Computed values

compound, case, functional, remark, result
reaction Ni(CH3CH(CH3)NC(CH2)NCH(CH3)CH3)(iPr-amd)* → Ni(iPr-amd)* + CH3CH(CH3)NC(CH2)NCH(CH3)CH3* on Ni/Si-terminated NiSi(111), "iPr-amd: N,N'-diisopropylacetamidinate", RPBE//rev-vdW-DF2, "the barrier may be far too high, as the path may not begin at the reactant's lowest pose", activation barrier from the adsorbed reactant 0.26 eV
"S at the Σ11 STGB (boundary plane (113), tilt axis [1-10]) in fcc Ir", "dopant on Ir site, 1.17 dopant atoms/nm²", LAK + Landauer transport, the same calculation in r2SCAN missed its lab check on pure metals' clean boundaries; may not be converged, specific resistance added to the clean boundary's 0.060 fΩ m²; specific resistance 0.358 fΩ m²; mean electron reflection probability 41.8 %; Landauer conductance per area 1.166 ×10¹⁵ S/m²